First-principles data

According to r2SCAN on HSE06 geometries, the carbon vacancy neighboring silicon-site vanadium in 4H-silicon carbide (4H polytype, charge +2, spin 1/2, on the hexagonal site of C and the quasi-cubic site of Si, about Cs symmetry, nucleus: C with 4 Si at 1.86 to 1.97 Å, 2.85 Å from the atom with the most spin) (remark: in a test radical the isotropic part was over 25% off the all-electron value) has an isotropic ¹³C hyperfine coupling a of 17.0 MHz and an axial ¹³C hyperfine coupling b (A∥ = a + 2b) of 3.31 MHz.
At the r2SCAN on HSE06 geometries level, a substitutional titanium dopant (TiC) in cubic diamond (carbon) (charge +1, spin 1/2, about C1 symmetry, nucleus: C with 4 C at 1.52 to 1.55 Å, 3.91 Å from the atom with the most spin) (remark: in a test radical the isotropic part was over 25% off the all-electron value) shows an isotropic ¹³C hyperfine coupling a of 3.52 MHz and an axial ¹³C hyperfine coupling b (A∥ = a + 2b) of 2.47 MHz.